First-principles data

compound & symmetry & system & functional & remark & result \\
\hline
MgFePt2 & P4/mmm & +0.5% biaxial strain in the (001) plane & LDA & - & electronic DOS in a window of about ±0.2 eV centered on the Fermi energy 0.538 states/eV per atom; ⟨v_F⟩ 4.799 10⁵ m/s; spin polarization near E_F -46.16 %; max. atomic spin moment m_s 2.965 Bohr magnetons \\
La2Au3Ag & Pmm2, orthorhombic & - & optB86b-vdW & - & electronic DOS in a window of about ±0.2 eV centered on the Fermi energy 0.799 states/eV per atom \\
ScHf4Ti & Amm2 & - & PET-OMAD-S (machine-learned potential) & - & arithmetic mean of the Voigt and Reuss shear moduli 36.06 GPa; VRH Young's modulus 95.19 GPa; frequency of the highest optical mode at Γ in the computed cell 202.1 cm⁻¹; ΔE_mix vs. P-62m ScTi5 and P-62m ScHf5 18.13 meV per atom; ν_H 0.320; polycrystalline longitudinal sound velocity 3.580 km/s \\
YbLu3Co8 & P-4m2, tetragonal & - & PBEsol & - & E_form -0.2 eV per atom \\
InGa3N2As2 & R3m & - & r2SCAN & - & electronic DOS in a window of about ±0.2 eV centered on the Fermi energy 0.173 states/eV per atom \\
YFeO3 & R-3c, rhombohedral & - & LDA & - & net magnetic moment μ 0.2 Bohr magnetons per atom \\
Nb2VAu & Ama2, orthorhombic & at the lattice parameters of Nb2VRh & PBEsol & - & net magnetic moment μ 0.2 Bohr magnetons per atom \\
CuBiOTe & P4/nmm, tetragonal & +1.5% [100] uniaxial strain & HSE06 & - & theoretical lowest direct bandgap 0.610 eV; E_strained − E_unstrained 1.450 meV per atom; uniaxial stress (tension positive) 1.590 GPa \\
VRuPt2 & P4/mmm, tetragonal & - & r2SCAN & doubtful; without LO-TO splitting & maximum zone-center phonon frequency (no LO-TO splitting) 224 cm⁻¹ \\
B2SbAs & P-4m2, tetragonal & - & WC & - & cell volume per atom 16 Å3/atom \\
Co2NbSi3 & P-4m2, tetragonal & - & HSE06 & - & single-crystal elastic constant C33 337.2 GPa; single-crystal elastic constant C44 92.64 GPa; ν_H 0.305; polycrystalline longitudinal sound velocity 7.273 km/s; transverse wave speed c_T in a polycrystalline solid 3.850 km/s; elastic Debye temperature θ_D 535.9 K \\
Cu2MgGeTe4 & I-4, tetragonal & - & r2SCAN & without LO-TO splitting & maximum zone-center phonon frequency (no LO-TO splitting) 262 cm⁻¹ \\